Computed values

Q: What does HSE06 on r2SCAN geometries give for an O atom (bonded to 1 In, 2 Ga and 1 Zn; 2.77 Å from the defect) at an O vacancy holding two H (charge 0; as two H on metals; the missing O was bonded to 3 Ga; nearest metals Ga at 1.6 Å, Ga at 2.1 Å, Ga at 2.8 Å, Ga at 2.9 Å and Zn at 3.3 Å) in amorphous phase of InGaZnO4 (3 K/ps quench) (remark: such values missed their lab check; a learned potential made the glass; includes a lasting rearrangement of the glass; the sign means little, as η is near 1)?
A: The quadrupole coupling C_Q of ¹⁷O is -2.82 MHz.